Calculated properties

Formula, Symmetry, Case, Functional, Remark, Result
RuCoIrTiSi8, Pmm2, -, RPBE, -, "near-Fermi-level density of states (DOS, window half-width ≈ 0.4 eV) 0.276 states/eV per atom"
LiNb2O5, Cmcm, -, r2SCAN, -, "near-Fermi-level density of states (DOS, window half-width ≈ 0.4 eV) 0.201 states/eV per atom"
YSc2N3, C2/m, -0.75% uniaxial strain along [010], LDA, -, "near-Fermi-level density of states (DOS, window half-width ≈ 0.4 eV) 0.046 states/eV per atom; strain energy 0.814 meV atom⁻¹; uniaxial stress (tension positive) -2.761 GPa"
NbW3S7Se, P3m1, "ε_[11-20] = +1.6%, uniaxial", r²SCAN+D3(BJ), -, "near-Fermi-level density of states (DOS, window half-width ≈ 0.4 eV) 0.200 states/eV per atom; strain energy 2.843 meV atom⁻¹; uniaxial stress (tension positive) 3.180 GPa"
ZrMo2N3, P6_322, biaxially strained by -2.4% in the (11-20) plane, LDA, -, "near-Fermi-level density of states (DOS, window half-width ≈ 0.4 eV) 0.397 states/eV per atom; average in-plane normal stress (+ tensile, − compressive) -15.33 GPa"
TaWMo2Se8, Pmm2, biaxially strained by +1% in the (010) plane, GFN1-xTB (tight binding), -, "near-Fermi-level density of states (DOS, window half-width ≈ 0.4 eV) 0.303 states/eV per atom; strain energy 2.064 meV atom⁻¹; average in-plane normal stress (+ tensile, − compressive) 1.687 GPa"
tau-boride Zr2Co21B6, -, -, LDA, -, "near-Fermi-level density of states (DOS, window half-width ≈ 0.4 eV) 1.185 states/eV per atom; spin polarization around the Fermi energy -38.02 %; maximum spin magnetic moment on a single atom 1.517 μ_B"
Nb7Co6, R-3m, "+4.5% biaxial strain in the (0001) plane, other dimensions held", RPBE, -, "near-Fermi-level density of states (DOS, window half-width ≈ 0.4 eV) 1.232 states/eV per atom"
Re3MoS4Se4, Pm, -, LDA, -, "near-Fermi-level density of states (DOS, window half-width ≈ 0.4 eV) 0.385 states/eV per atom"
HfTa3O8, Pmmm, "ε_[010] = -4.5%, uniaxial", PBE+rVV10L, -, "near-Fermi-level density of states (DOS, window half-width ≈ 0.4 eV) 0.442 states/eV per atom"
BaCaSi4, C222_1, biaxially strained by +2.25% in the (010) plane, PBEsol, -, "near-Fermi-level density of states (DOS, window half-width ≈ 0.4 eV) 0.246 states/eV per atom; strain energy 8.761 meV atom⁻¹; average in-plane normal stress (+ tensile, − compressive) 2.643 GPa"
Au2HgSn, P-6m2, -, LDA, -, "near-Fermi-level density of states (DOS, window half-width ≈ 0.4 eV) 0.355 states/eV per atom"
K3W4O12, Im-3m, at 12 gigapascals, LDA, doubtful, "near-Fermi-level density of states (DOS, window half-width ≈ 0.4 eV) 0.160 states/eV per atom"
Y2CoZn4Pb4, Pmm2, biaxially strained by -1% in the (010) plane, LDA, -, "near-Fermi-level density of states (DOS, window half-width ≈ 0.4 eV) 0.500 states/eV per atom"
Bi-IV, Cmce, -, r2SCAN, "doubtful: the k-mesh, or the interpolation on it, may be too coarse", "near-Fermi-level density of states (DOS, window half-width ≈ 0.4 eV) 0.525 states/eV per atom"
CoNiSb6, C2/m, -, PBE, -, "near-Fermi-level density of states (DOS, window half-width ≈ 0.4 eV) 0.409 states/eV per atom"
SbB5N6, P-6m2, -, RPBE, -, "near-Fermi-level density of states (DOS, window half-width ≈ 0.4 eV) 0.155 states/eV per atom"
Zn3PSb, Cmme, at 16 GPa, PBEsol, -, "near-Fermi-level density of states (DOS, window half-width ≈ 0.4 eV) 0.218 states/eV per atom"
Nb4Zn3Al6Si3, Pmm2, -, PBE, -, "near-Fermi-level density of states (DOS, window half-width ≈ 0.4 eV) 0.270 states/eV per atom"
Ta3CN2, Cm, -, LDA, -, "near-Fermi-level density of states (DOS, window half-width ≈ 0.4 eV) 0.233 states/eV per atom"
Fe5B2Si, I4/mcm, -, LAK, -, "near-Fermi-level density of states (DOS, window half-width ≈ 0.4 eV) 0.447 states/eV per atom; spin polarization around the Fermi energy -41.16 %; maximum spin magnetic moment on a single atom 2.654 μ_B"
CuZn2O3, C2, -, PBE, -, "near-Fermi-level density of states (DOS, window half-width ≈ 0.4 eV) 0.582 states/eV per atom; maximum spin magnetic moment on a single atom 0.000 μ_B"
Ag4Cu5Sn2Sb, Cm, -, PBE+D3, -, "near-Fermi-level density of states (DOS, window half-width ≈ 0.4 eV) 0.281 states/eV per atom"
TaCo4Ni3Si4, Pm, -, r2SCAN, -, "near-Fermi-level density of states (DOS, window half-width ≈ 0.4 eV) 0.693 states/eV per atom"
GdFeO3-type lanthanum titanium trioxide, -, biaxially strained by -0.75% in the (001) plane, PBEsol, "doubtful: the average over energy may be far from the value at the Fermi level itself, and can even change the other way", "near-Fermi-level density of states (DOS, window half-width ≈ 0.4 eV) 0.429 states/eV per atom"
RuRhCo2Al4, Pmm2, +1% uniaxial strain along [001], WC, -, "near-Fermi-level density of states (DOS, window half-width ≈ 0.4 eV) 0.403 states/eV per atom"
Bi5SbAs6, Cm, at the lattice parameters of Sn5SbAs6, LDA, -, "near-Fermi-level density of states (DOS, window half-width ≈ 0.4 eV) 0.267 states/eV per atom"
SrLiSn, P6_3/mmc, biaxially strained by +1.5% in the (0001) plane, LDA, doubtful, "near-Fermi-level density of states (DOS, window half-width ≈ 0.4 eV) 0.210 states/eV per atom"
V6O13 (hexavanadium tridecaoxide), C2/m, biaxially strained by -1.5% in the (001) plane, LDA, -, "near-Fermi-level density of states (DOS, window half-width ≈ 0.4 eV) 0.363 states/eV per atom; spin polarization around the Fermi energy 46.18 %; maximum spin magnetic moment on a single atom 1.052 μ_B"
KLuAg8Sb4, C2/m, at 4.5 gigapascals, PBE, -, "near-Fermi-level density of states (DOS, window half-width ≈ 0.4 eV) 0.198 states/eV per atom"
Pb2Ge5Si5, P3m1, biaxially strained by -0.8% in the (0001) plane, PBEsol, -, "near-Fermi-level density of states (DOS, window half-width ≈ 0.4 eV) 0.136 states/eV per atom; strain energy 1.206 meV atom⁻¹; average in-plane normal stress (+ tensile, − compressive) -1.038 GPa"
TaNbC2, P-6, -, PBEsol, -, "near-Fermi-level density of states (DOS, window half-width ≈ 0.4 eV) 0.547 states/eV per atom"